crystal  symmetry  theory  result
ordered Mg₀.₈Cd₀.₂S  No. 156  r²SCAN+rVV10  total magnetic moment per atom 0.00 Bohr magnetons per atom
(100) Ni₉Mn₂Nb surface  No. 123  r2SCAN  surface energy 2.49 J m-2